Calculated properties

Task: estimate the HSE06 result for La substituting for Ba in Ba2NiOsO6 (space group Fm-3m) (1 in 8) (remark: doubtful: it includes the strain energy of another functional's geometry).
Answer: substitution energy -3.43 eV

Task: estimate the r2SCAN+rVV10 result for Li substituting for Cu (site 2 of 5) in tetragonal AlCu7Y2 (space group P-4m2) (1 out of 28).
Answer: substitution energy 0.18 eV

Q: What does SOGGA give for Sb substituting for P (site 3 of 4) in rhombohedral Ga3In5P4As4 (space group R3m) (1 out of 12) (remark: doubtful: it includes the strain energy of another functional's geometry)?
A: The substitution energy is 0.74 eV.

Q: What does r2SCAN give for Si substituting for Cr in C11b AlCr2 (space group I4/mmm) (1 out of 18)?
A: The substitution energy is 0.11 eV.

Task: estimate the PBEsol result for Pt substituting for Li (site 3 of 3) in monoclinic lithium orthotantalate (Li3TaO4) (space group P2/c) (1 out of 12).
Answer: substitution energy 6.39 eV

Task: estimate the PBEsol result for Ag substituting for Au in tetragonal SnAuMg2 (space group P4/mmm) (1 out of 8).
Answer: substitution energy 0.72 eV

Q: What does MACE-MPA-0 (machine-learned potential) give for Rb substituting for Cs in rhombohedral GdCsS2 (space group R-3m) (1 out of 7)?
A: The substitution energy is -0.02 eV.

Q: What does HSE06 give for As substituting for Sb in YbCuSb (space group Cmc21) (1 in 8) (remark: doubtful: it includes the strain energy of another functional's geometry)?
A: The substitution energy is -0.63 eV.

Q: What does r2SCAN give for Si substituting for Ge in orthorhombic Au2BaGeTe4 (space group I222) (1 out of 4)?
A: The substitution energy is -0.12 eV.

Q: What does r2SCAN give for a substitutional Li atom in body-centered tetragonal indium (1 out of 32)?
A: The substitution energy is -0.58 eV.

Q: What does vdW-DF3-opt1 give for Br substituting for C in Ti2GaC MAX phase (space group P63/mmc) (1 in 8) (remark: doubtful: it includes the strain energy of another functional's geometry)?
A: The substitution energy is 3.33 eV.

Q: What does r2SCAN give for Ag substituting for Ni (next to 9 Ni and 3 Si) in hexagonal Ni5Si (space group P-62m) (1 out of 30)?
A: The substitution energy is 1.62 eV.

Task: estimate the r2SCAN result for Zn substituting for Pt (4-fold site) in orthorhombic Al4Pt3IrSr2 (space group C222) (1 out of 9).
Answer: substitution energy 2.25 eV

Task: estimate the HSE06 result for Pt substituting for Pd (15-fold site) in V3Pd4 (space group Cmmm) (1 in 16) (remark: doubtful: it includes the strain energy of another functional's geometry).
Answer: substitution energy -0.47 eV

Q: What does MACE-MPA-0 (machine-learned potential) give for Ag substituting for Cd in orthorhombic Cd2Mg2CsAs3 (space group Pmmm) (1 out of 8)?
A: The substitution energy is 0.22 eV.

Q: What does PBEsol give for Pb substituting for B (4-fold site) in orthorhombic magnesium tetraboride (MgB4) (space group Pnma) (1 out of 32)?
A: The substitution energy is 6.00 eV.

Q: What does r2SCAN+D4 give for Sb substituting for Se in a sheet of ordered GaSe0.5S0.5 (1 out of 8) (remark: doubtful: it includes the strain energy of another functional's geometry)?
A: The substitution energy is 2.49 eV.

Q: What does r2SCAN give for Cl substituting for O (site 1 of 2) in orthorhombic VCa2O3 (space group Immm) (1 out of 24)?
A: The substitution energy is 5.11 eV.

Q: What does PBEsol give for Ru substituting for Rh (site 2 of 2) in hexagonal Rh6NbHf (space group P-6m2) (1 out of 18)?
A: The substitution energy is 0.69 eV.

Task: estimate the PBEsol result for Hg substituting for In in monoclinic InAu3Pd (space group C2/c) (1 out of 6).
Answer: substitution energy 0.78 eV

Q: What does r2SCAN give for Mn substituting for Fe (site 2 of 2) in angelellite (Fe4As2O11) (1 out of 8) (remark: not the ground state)?
A: The substitution energy is -1.26 eV.

Q: What does HSE06 give for Ge substituting for Si (site 2 of 4) in orthorhombic Mo3Ti4HfSi8 (space group Pmm2) (1 out of 16) (remark: doubtful: it includes the strain energy of another functional's geometry)?
A: The substitution energy is 0.16 eV.

Q: What does r2SCAN+rVV10 give for Sn substituting for Mg in cubic magnesium nitride (Mg3N2) (space group Ia-3) (1 out of 24)?
A: The substitution energy is 3.61 eV.

Task: estimate the PBEsol result for Cd substituting for Zn in monoclinic TiZnSiO5 (space group Cc) (1 out of 4).
Answer: substitution energy 0.63 eV